DFT results

Ti transport along the coincidence interface of Cu(111) with Ru(0001), coincidence lattice with 13:12 surface cells, θ = 16.1°, ε(Ru) = -2.7%, -2.7%
functional: RPBE
remark: the same calculation in r2SCAN missed its lab check; an idealized interface
migration barrier of the pair of substitutional Ti and a vacancy on Cu sites (along [-101]): 0.74 eV
migration barrier of the pair of substitutional Ti and a vacancy on Cu sites (along [1-21]): 0.74 eV